Crystal & Space group & Case & expt. & Method & Remark & Result \\
\hline
PdCl$_2$ & Cccm & - & - & r2SCAN+rVV10 & - & calculated energy band gap 0.00 eV \\
Na$_2$NiF$_5$ & Immm & transition: Néel & - & r2SCAN linear response, mean field & - & T_N^MFA (linear response) 430 K \\
ordered Rb$_{0.75}$Na$_{0.25}$Au & I-4m2 & - & - & r²SCAN & - & calculated density 6.52 g/cm3; energy relative to the most stable decomposition products 108 meV/atom; cohesive energy 2.35 eV/atom \\
barite-type CaSO$_4$ & - & - & - & r²SCAN & - & calculated minimum direct band gap 6.99 eV \\
Ba$_2$BiF & P2$_1$/c & - & - & r²SCAN & - & net magnetic moment μ 0.00 μB per atom \\
Na2RuOsO6 & R-3 & - & - & r²SCAN & - & V/N 10.8 A^3/atom \\
SrNi2O5 & C2/c & - & - & r²SCAN & - & net magnetic moment μ 0.00 μB per atom \\
SrO2 & I4/mmm & start: r²SCAN & - & G₀W₀@r2SCAN & - & smallest direct quasiparticle gap from G0W0 on top of r2SCAN 5.92 eV; r2SCAN-based G0W0 direct–fundamental gap difference 0.00 eV \\
Na$_3$B$_2$Cl$_9$ & P-1 & - & - & r2SCAN+rVV10 & - & calculated density 1.98 g/cm3; energy relative to the most stable decomposition products 31 meV/atom; cohesive energy 3.55 eV/atom \\
hexagonal NbSi$_2$ & - & - & formation enthalpy = -32.1 kcal/mol (298 K) & GGA-PBE & - & enthalpy of formation -0.56 eV/atom \\
LaCuGa$_2$ & Cmcm & no spin & - & r2SCAN+rVV10 & - & calculated energy band gap 0.00 eV \\
Ba2LuBiO6 & R-3 & - & - & GGA-PBE & - & enthalpy of formation -2.41 eV/atom \\
LuScO$_3$ & Pnma & - & - & r²SCAN & - & enthalpy of formation -3.82 eV/atom \\
Cs2ZrI6 & Fm-3m & - & - & r2SCAN+rVV10 & - & V/N 43.6 A^3/atom \\
BiAuSe2 & R-3m & - & - & HSE & - & calculated energy band gap 0.00 eV \\
KMoF4 & P21/c & - & - & r2SCAN+U & - & calculated energy band gap 3.69 eV \\
MnO & P321 & - & MnO (manganosite, Fm-3m): density = 5.36 g/cm³ & r2SCAN+U & - & calculated density 4.48 g/cm3; energy relative to the most stable decomposition products 246 meV/atom \\
Cs2Ti2BeAs4 & P42/mcm & - & - & r2SCAN+rVV10 & - & net magnetic moment μ 0.00 μB per atom \\
Ca$_6$MgAg$_2$ & Immm & - & - & r²SCAN & - & calculated energy band gap 0.00 eV \\
L21 Fe$_2$TiGa & - & - & - & GGA-PBE & - & enthalpy of formation -0.36 eV/atom \\
Ni$_{19}$O$_{20}$ & P-3m1 & - & - & r2SCAN+U & the magnetic order is undecided & maximum on-site magnetic moment 1.87 μB; net magnetization 0.13 T; absolute value of the spin polarization at E$_F$ 6 % \\
NaVN2 & P4/nmm & - & - & r2SCAN+rVV10 & - & enthalpy of formation -0.94 eV/atom \\
LiCuF4 & P-3 & - & - & r²SCAN & - & net magnetic moment μ 0.11 μB per atom \\
MnSO$_4$ & Pmn2$_1$ & - & MnSO4 (orthorhombic, Cmcm): ordered moment = 4.8 μB (for Mn, 4.2 K) & r2SCAN+U & - & maximum on-site magnetic moment 4.26 μB; net magnetization 0.00 T; energy gain of the FM state over the most stable alternative spin configuration -9 meV per magnetic atom \\